[r2SCAN + SOC] antiperovskite La3InN (Pm-3m), r2SCAN structure (remark: without dispersion, so weakly bound layers or chains may lie too far apart): ρ₀λ product (constant mean free path approximation) = 24.9 ×10⁻¹⁶ Ω m²
[GGA-PBEsol] Ba7Al4Ge9 (barium aluminum germanide) (Fmm2), at the r2SCAN equilibrium geometry, lattice constants ordered c < a < b: ρλ along the a axis at constant λ = 110 ×10⁻¹⁶ Ω m², (ρ₀λ)_b, constant mean free path = 98.7 ×10⁻¹⁶ Ω m², ρ₀λ product along c (constant mean free path approximation) = 32.2 ×10⁻¹⁶ Ω m², resistivity scaling figure of merit ρλ (constant-λ approximation, from orientation-averaged σ) = 59.6 ×10⁻¹⁶ Ω m²
[GGA-PBEsol] 1T-RhTe2 (P-3m1), r2SCAN structure (remark: without dispersion, so weakly bound layers or chains may lie too far apart): ρλ along the a axis at constant λ = 11.6 ×10⁻¹⁶ Ω m², ρ₀λ product along c (constant mean free path approximation) = 22.5 ×10⁻¹⁶ Ω m², resistivity scaling figure of merit ρλ (constant-λ approximation, from orientation-averaged σ) = 13.8 ×10⁻¹⁶ Ω m²
[r²SCAN] LiAg2Ge (lithium silver germanide) (Fm-3m) (remark: not checked against measurements; the phonons aren't converged): ρ₀λ product (constant mean free path approximation) = 11.8 ×10⁻¹⁶ Ω m²
[GGA-PBEsol] ZrPtSi (zirconium platinum silicide) (Pnma), structure optimized with r2SCAN, axes chosen so that c > a > b: ρλ along the a axis at constant λ = 150 ×10⁻¹⁶ Ω m², (ρ₀λ)_b, constant mean free path = 93.7 ×10⁻¹⁶ Ω m², ρ₀λ product along c (constant mean free path approximation) = 130 ×10⁻¹⁶ Ω m², resistivity scaling figure of merit ρλ (constant-λ approximation, from orientation-averaged σ) = 120 ×10⁻¹⁶ Ω m²
[r²SCAN] hcp Ca (P63/mmc), r2SCAN structure: ρλ along the a axis at constant λ = 17.9 ×10⁻¹⁶ Ω m², ρ₀λ product along c (constant mean free path approximation) = 14.1 ×10⁻¹⁶ Ω m², resistivity scaling figure of merit ρλ (constant-λ approximation, from orientation-averaged σ) = 16.4 ×10⁻¹⁶ Ω m²
[r²SCAN] Hf5Sn4 (P63/mcm), r2SCAN structure: ρλ along the a axis at constant λ = 31.7 ×10⁻¹⁶ Ω m², ρ₀λ product along c (constant mean free path approximation) = 14.5 ×10⁻¹⁶ Ω m², resistivity scaling figure of merit ρλ (constant-λ approximation, from orientation-averaged σ) = 22.8 ×10⁻¹⁶ Ω m²
[r²SCAN] bcc Rb, r2SCAN-relaxed structure: ρ₀λ product (constant mean free path approximation) = 26.4 ×10⁻¹⁶ Ω m²